Simulation summary

Crystal & System & Theory & Vertical displacement of HfS at 13.79 fs [Å] & Vertical displacement of HfS at 25.1 fs [Å] & Vertical displacement of HfS at 39.41 fs [Å] & Vertical displacement of HfS at 54.77 fs [Å] & Vertical displacement of HfS at 70.55 fs [Å] & Vertical displacement of HfS at 86.11 fs [Å] \\
\hline
rearranged form of bare monoclinic HfO2(001), then modified (O replaced by S: 11.4 per nm²) & recoil ejection of HfS from the surface, kick along the outward normal to the group HfS as a whole with ligands that it shared with its neighbours, which has 2 Hf-O, 4 Hf-S and 2 S-Hf bonds to the surface and whose Hf lies 1.36 Å below the highest atom, 1.06 nm² cell at 0 K, one trajectory after a recoil of 19.54 eV & r2SCAN molecular dynamics & 0.570 & 1.01 & 1.53 & 2.05 & 2.55 & 3.02 \\